- Co2ZnAl3 (110) surface [P4/mmm], thickness t = 6.1 Å: HSE06 hybrid DFT (remark: doubtful) spin polarization P close to the Fermi level -16.93 %
- VSe5 [Cmcm], isolated sheet, 1L nanosheet: rVV10 spin polarization P close to the Fermi level 24.69 %, maximum site-projected spin moment 1.108 μ_B